rev-vdW-DF2 predicts that the band of the Si-O stretch of OH bonded to Si (the higher in wavenumber of 2 such; one mode per cell) at the reacting site before the step O-H* + O-HfCl3* → (O)2HfCl2* + HCl (earlier: HfCl4 binds at O-H and loses Cl as HCl) on OH-terminated amorphous SiO₂ (4.1 OH nm⁻²) (slab model with a cell area of 1.5 nm²) (remark: not checked against measurements; one small patch, and a learned potential made the glass) has an infrared intensity (per cell, field normal to the surface) of 10 km/mol.

ωB97M-V/SMD//B3LYP-D4 predicts that aqueous H₃PO₄ scission of the Si-O bond of SiF₂-O within the cyclic cluster SiF₂O(SiH₂O)₃, a SiO₂ model (3 additional explicit H₂O, etchant at 1 mol L⁻¹, associative reaction path) (remark: this method missed its lab check) has a gas-phase electronic part of the Gibbs energy barrier at 25 °C of -87.6 kJ/mol, a continuum solvation part of the Gibbs energy barrier at 25 °C of 71.1 kJ/mol, a zero-point part of the Gibbs energy barrier at 25 °C of 9.4 kJ/mol, a thermal enthalpy part of the Gibbs energy barrier at 25 °C of -3.6 kJ/mol and an entropic (-TΔS) part of the Gibbs energy barrier at 25 °C of 68.9 kJ/mol.

r2SCAN+rVV10 gives the reaction SiH3(NiPr2) → SiH3* + NiPr2* (dissociative adsorption) on bare Si(100), with buckled dimers (p(2×2)) (1.18 nm² cell) (remark: not checked against measurements) an adsorption energy before reaction (negative if bound) of -1.28 eV and a reaction energy (from the separated reactants to the product, at the best site found) of -2.69 eV.

LAK on r2SCAN geometries gives an O atom (bonded to 1 In and 2 Ga; to 2 In and 2 Ga without the defect; 3.31 Å from the defect) at an O vacancy (charge +2; the missing O was bonded to 3 Ga; nearest metals Ga at 1.6 Å, Ga at 2.1 Å, Ga at 2.7 Å, Ga at 2.7 Å and In at 3.2 Å) in amorphous phase of InGaZnO₄ (3 K/ps quench) (remark: such values missed their lab check; a learned potential made the glass; includes a lasting rearrangement of the glass) a quadrupole coupling C_Q of ¹⁷O of 3.15 MHz.

HSE06 predicts that Al on Ga's site next to Fe on Ga's site in β-Ga2O3 (space group C2/m) (charge +1, spin 2, on the Ga site with 6 O at a mean 2.00 Å and the Ga site with 6 O at a mean 2.00 Å, about C1 symmetry, nucleus: O with 2 Ga at 1.84 to 1.94 Å and 1 Fe at 1.97 Å, 1.97 Å from the atom with the most spin) (remark: the ground state is unsure) has a net p spin on the atom (in its PAW sphere) of 0.148 electrons.

r2SCAN predicts that an O atom (bonded to 1 Ga and 3 Zn; 2.02 Å from the defect) at an O vacancy (charge +2; the missing O was bonded to 2 In and 2 Zn; nearest metals Zn at 1.8 Å, Zn at 2.0 Å, In at 2.4 Å, In at 2.4 Å and Ga at 3.1 Å) in In-Ga-Zn oxide (amorphous, 5:1:3 metal atomic ratio) (remark: not checked against measurements; a learned potential made the glass; includes a lasting rearrangement of the glass; without the cell's charged background, about 0.2 eV higher per unit of positive charge; with the core hole its sign may differ) has an initial-state O 1s binding-energy shift (relative to its element's mean in the defect-free film) of 0.78 eV and an initial-state O 1s binding-energy shift (relative to the same atom without the defect) of 0.14 eV.

HSE06 gives the Y_Hf–W_Hf pair in monoclinic hafnia (space group P2₁/c, monoclinic) (lowest-energy configuration for each charge state) (remark: not checked against measurements) a lowest principal value of the elastic dipole (positive if it expands the crystal) (charge +1, Fermi level at the valence band top) of -0.5 eV, a middle principal value of the elastic dipole (positive if it expands the crystal) (charge +1, Fermi level at the valence band top) of 2.2 eV and a highest principal value of the elastic dipole (positive if it expands the crystal) (charge +1, Fermi level at the valence band top) of 4.7 eV.

rev-vdW-DF2 predicts that subsurface H interstitial in Ru(101̄1) (least tightly bound of 10 adsorbed H per cell (15.1 per nm²), incorporated at its most favorable site up to 2.15 Å into the slab, with the others kept on the surface) has a largest displacement of a host atom (in the cell, from all its H atoms together) of 0.12 Å and a strain energy of the host lattice (in the cell, from all its H atoms together) of 0.39 eV.

r2SCAN on HSE06 geometries predicts that Cd on Ga's site next to Cd on Ga's site in wurtzite GaN (space group P63mc) (charge -1, spin 1/2, about Cs symmetry, nucleus: Ga with 4 N at 1.92 to 1.96 Å, 5.04 Å from the atom with the most spin, mean of 2 alike) (remark: the isotropic part lacks core polarization; in a test radical the isotropic part was over 25% off the all-electron value) has an isotropic ⁶⁹Ga hyperfine coupling a of -13.9 MHz and an axial ⁶⁹Ga hyperfine coupling b (A∥ = a + 2b) of 1.12 MHz.

DD-r2SCAN predicts that the V_O–Sr_La pair in hexagonal lanthana (lowest-energy configuration for each charge state) (remark: not checked against measurements) has a lowest principal value of the elastic dipole (positive if it expands the crystal) (charge +1, Fermi level at the valence band top) of 0.4 eV, a middle principal value of the elastic dipole (positive if it expands the crystal) (charge +1, Fermi level at the valence band top) of 0.4 eV and a highest principal value of the elastic dipole (positive if it expands the crystal) (charge +1, Fermi level at the valence band top) of 0.7 eV.

r2SCAN with a full core hole predicts that an O atom (of a hydroxyl; neighbours Ga at 1.90 Å (which has 5 O), In at 2.08 Å (5 O); H at 0.966 Å; 0.97 Å from the defect) at interstitial H (charge +1; as a hydroxyl; nearest metals In at 2.5 Å, Ga at 2.5 Å, Ga at 2.7 Å, Ga at 3.1 Å and Ga at 3.1 Å) in a-InGaO (In:Ga = 1:1) (1 eV line broadening, absolute energy scale set by the measured peak of ZnO) (remark: such values missed their lab check; a learned potential made the glass; includes a lasting rearrangement of the glass) has an onset of the O K-edge absorption (where the cross-section reaches 0.25 Mb) of 533.74 eV, a centroid of the O K-edge absorption (over 528 to 548 eV) of 539.53 eV, a peak energy of the O K-edge absorption (1st of 2 peaks) of 536.2 eV and a peak energy of the O K-edge absorption (2nd of 2 peaks) of 547.3 eV.

harmonic transition-state theory on RPBE//rev-vdW-DF2 gives the reaction Si₂Cl₆* → SiCl₂SiCl₃* + Cl* on Si-terminated CoSi₂(111) precovered with 3.6 CO per nm² (periodic surface cell of 1.12 square nanometres) (remark: may be too fast, as any rise to the separated fragments isn't counted; the reactant is unbound in this method, so this means little) a log10 of the forward rate constant in s⁻¹ (200 °C) of -5.2, a log10 of the forward rate constant in s⁻¹ (300 °C) of -2.1 and a log10 of the forward rate constant in s⁻¹ (400 °C) of 0.1.

HSE06-D3(BJ) predicts that the band of the symmetric C-H stretch of CH3 bonded to N (6 modes per cell) at the reacting site after the step Hf(NMe2)4 → Hf(NMe2)3* + NMe2* on bare (101̄0) facet of AlN (slab model with a cell area of 0.9 nm²) (remark: the product may have lower forms) has a mean length of the stretching bonds of 1.099 Å.

HSE06 ΔSCF on r2SCAN+rVV10 geometries predicts that a Ru atom (in a molecule with no bond to the surface; bonded to 10 C) of intact adsorbed (2,4-dimethylpentadienyl)(ethylcyclopentadienyl)ruthenium on hydroxyl-terminated α-Al₂O₃(0001) at a bridging OH coverage of 15.3 nm⁻² (surface coverage 0.73 nm⁻²) (remark: its lab check passed, but had no case like this; its calibration, in a metal, may not carry over; less sure for a transition metal in a compound) has a core-level Ru 3d5/2 binding energy (from the vacuum level of the adsorbate-free surface, calibrated to one measured line) of 284.79 eV.

harmonic transition-state theory on r2SCAN+rVV10//rev-vdW-DF2 gives the reaction AlH3(N(CH3)3)* → AlH3* + N(CH3)3* on Al-terminated Al3Ti(110) precovered with 10.0 Cl per nm² (1.4 nm² cell) (remark: the same calculation in rev-vdW-DF2 missed its lab check on clean surfaces' barriers; the surface itself rearranges; an adsorbed state may be short-lived; it may split as it lands; the layer has a lower arrangement that the search missed; the barrier may be too high, as the path starts above the reactants' lowest state; the saddle has no imaginary mode on a rigid slab; the layer rearranges into a higher form than its reference, and a lower one may exist; may include a further rebuilding of the surface; may be too fast, as any rise to the separated fragments isn't counted) a log10 of the forward rate constant in s⁻¹ (200 °C) of -7.5, a log10 of the forward rate constant in s⁻¹ (300 °C) of -3.8 and a log10 of the forward rate constant in s⁻¹ (400 °C) of -1.2.

LC-ωPBE-D3(BJ)/SMD//B3LYP-D4 predicts that the hydrolysis of the Ge-H bond of GeH(SiH₃)₂-H (a cluster model of SiGe) by water assisted by NH₃ in aqueous solution (3 extra explicit H2O, [etchant] = 1 M, direct route, no adduct) (remark: this method missed its lab check; the change with temperature is unreliable; ωB97M-V's barriers for Ge and SiGe are far above those from measured etch rates) has a log10 of the Eyring rate per bond in s⁻¹ (80 °C, 1 mol/L of etchant) of -10.0.

ωB97X-D3(BJ) gives the homogeneous gas reaction in which TiH₂Br₂ and BH₃ swap ligands to yield TiH₃Br and BH₂Br a Ti-Br distance (reacting bond in the first reactant) of 2.31 Å, a Ti-Br Mayer bond order (reacting bond in the first reactant) of 1.17, a Hirshfeld charge on the Ti in the first reactant of 0.41 e, a B-H distance (reacting bond in the second reactant) of 1.20 Å, a B-H Mayer bond order (reacting bond in the second reactant) of 0.98 and a Hirshfeld charge on the B in the second reactant of 0.18 e.

r2SCAN+rVV10 predicts that Ga/Au(111) (single adatom) (remark: this method missed its lab check on barriers; a lower route may have been missed) has a barrier for exchange with a surface atom of 0.393 eV.

DD-r2SCAN + one-dimensional multiphonon theory with HSE06 coupling predicts that a Bi_Sn center in rutile tin dioxide (spin-polarized, total moment 1 μB at charge state 0 and 0 μB at charge state -1) (remark: from an extrapolated curve; near or past the s-wave limit, so it only shows fast capture; such values missed their lab check badly, and real capture can be far faster) has a direct multiphonon capture cross-section at 300 K (electron capture at charge 0) of 1.9e-13 cm².

HSE06 (partly with r2SCAN force constants) + T-matrix and Boltzmann transport predicts that a Taᵢ center in 4H-silicon carbide (4H phase, defects with charge +3, ignoring phonon scattering by free carriers, mean over crystal directions) (remark: the same calculation in r2SCAN missed its lab check on dopants that give free carriers; the defect's scattering is probably a little low; from a small supercell, whose images affect the defect strongly) has a threshold defect concentration (lowering the lattice thermal conductivity at 300 K by 10%) of 6.6e+17 cm⁻³ and a threshold defect concentration (lowering the lattice thermal conductivity at 300 K by 50%) of 1.5e+19 cm⁻³.

HISS gives V_O + H near the interface of a-Al₂O₃ on a-SiO₂ (distance from interface 1 into the amorphous SiO₂: 0.5 Å) (remark: one site in one model; an unsure charge correction; not checked against measurements) a binding energy (positive if bound) relative to a free H atom (charge +1 before and after) of 4.75 eV and a binding energy (positive if bound) relative to a free H atom (Fermi level at mid-gap of amorphous Al2O3) of 3.63 eV.

ωB97M-V/C-PCM//B3LYP-D4 gives the aqueous cleavage of the Ge-Si bond of Ge(SiH3)(OH)2-SiH3 (a cluster model of SiGe) by OH⁻ (1 further explicit water, etchant at 1 mol/L, associative path) (remark: this method missed its lab check; with so few waters the barrier may be far off; ωB97M-V's barriers for Ge and SiGe are far above those from measured etch rates) a Gibbs energy barrier at 25 °C (largest rise from the reactants or any minimum reached first) of 51.2 kJ/mol and a log10 of the Eyring rate per bond in s⁻¹ (25 °C, 1 mol/L of etchant) of 3.8.

ωB97M-V/SMD//B3LYP-D4 gives the wet-etch step in which H₃PO₄ in water breaks the Zr-O bond of the ZrO₂ cluster model Zr(OH)₃-OZr(OH)₃ (microsolvated by 2 additional H2O, etchant at 1 M, associative route (new group binds the metal first), not the lowest identified) (remark: this method missed its lab check; the metal has fewer neighbors than in many solids, so may react far more easily than its film; the metal may hold too few waters; ωB97M-V's barriers on metals are below measured ones; forms with a further bridge, which can be much lower, were left out) a Gibbs energy barrier at 25 °C (largest rise from the reactants or any minimum reached first) of 62.6 kJ/mol.

rev-vdW-DF2 predicts that a single Pd adatom on bare Ti-terminated TiN(111) has a distance to the nearest Ti atom (at the easiest hop's saddle) of 2.46 Å, a height above the clean surface's outermost atom (at the easiest hop's saddle) of 1.93 Å, a Bader charge (at the easiest hop's saddle) of -0.94 e and a magnitude of its Hirshfeld spin moment (at the easiest hop's saddle) of 0.09 μB.

HSE06 gives the Si_Hf–N_O pair in hafnon (hafnium silicate) (charge -2, spin 1/2, about C1 symmetry, nucleus: O with 1 Si at 1.60 Å and 1 Hf at 2.11 Å, 2.5 Å from the atom with the most spin) a principal ¹⁷O hyperfine value (smallest in size) of -65.4 MHz, a principal ¹⁷O hyperfine value (middle in size) of -65.5 MHz, a principal ¹⁷O hyperfine value (largest in size) of -81.8 MHz and a core-polarization part of the isotropic ¹⁷O hyperfine coupling of 3.21 MHz.

r2SCAN+rVV10 predicts that the band of the antisymmetric N-C stretch of CH3 bonded to N (one mode per cell) at the reacting site after the step N-H* + SiMe2(NMe2)2 → N-SiMe2(NMe2)* + HNMe2 on β-Si₃N₄(0001) covered with NH₂ (6.0 nm⁻²) and NH (6.0 nm⁻²) (slab model with a cell area of 1.5 nm²) (remark: such values missed their lab check in r2SCAN+rVV10; the product may have lower forms) has a harmonic wavenumber of 1187 cm-1 and a harmonic wavenumber with D in place of H of 1179 cm-1.

PBE0-D3(BJ)/SMD//B3LYP-D4 gives the Si-O hydrolysis step in acidic wet etching of SiO₂ (modeled by the Si(OH)₃-OSi(OH)₃ cluster) with aqueous H₃O⁺ (6 extra explicit H2O, [etchant] = 1 M, associative alternative to the lowest pathway found) (remark: this method missed its lab check; probably too high, as the hydronium must stay beside the bond) a Gibbs energy barrier at 25 °C (largest rise from the reactants or any minimum reached first) of 80.9 kJ/mol.

rev-vdW-DF2 gives an ordered monolayer of the thiol C11H25NS (R-SH → RS* + H*, R = 11-aminoundecyl, H* on a surface anion) on bare monoclinic WO3(001) (3.69 molecules per nm², 2 per cell) (remark: this kind of calculation missed its lab check; such tilts were far too large; protons moved, so the layer isn't quite the equation's product) a mean tilt of the tails from the surface normal of 50 degrees.

optB86b-vdW predicts that AbA-BcB-AbA-CaC-AcA-stacked 5-layer MoS₂ (stacking listed bottom to top, anions in uppercase) (remark: not checked against measurements; this method probably binds layers somewhat too strongly) has an interlayer binding energy (per interface) of 25.26 meV/Å².

r2SCAN+rVV10//rev-vdW-DF2 gives Si3H8 adsorbed on Si-terminated NbSi2(10-12) precovered with 7.8 CH3 per nm² (1.53 nm² cell) (remark: the same calculation in rev-vdW-DF2 missed its lab check on clean surfaces; the surface itself rearranges; it may split as it lands; may include a further rebuilding of the surface) an adsorption energy (negative if bound) of -0.41 eV.

RPBE on rescaled r2SCAN geometries gives migration of the F interstitial in hexagonal tantalum nitride Ta₅N₆ (space group P6₃/mcm, hexagonal) (remark: not checked against measurements; the real crystal is probably full of vacancies, unlike this ideal one) a migration barrier for diffusion along [001] (without zero-point energy) of 2.25 eV and a migration barrier for diffusion along [001] (with zero-point energy from r2SCAN) of 2.27 eV.

r2SCAN on HSE06 geometries predicts that Nb on Zr's site next to a vacancy of O in monoclinic ZrO2 (space group P21/c) (charge 0, spin 1/2, on the O site with 4 Zr at a mean 2.21 Å, about C1 symmetry, nucleus: Zr with 6 O at 2.07 to 2.22 Å, 3.39 Å from the atom with the most spin) (remark: hardly checked against measurements for such a metal; the isotropic part lacks core polarization; in a test radical the isotropic part was over 25% off the all-electron value) has an axial ⁹¹Zr hyperfine coupling b (A∥ = a + 2b) of 1.87 MHz.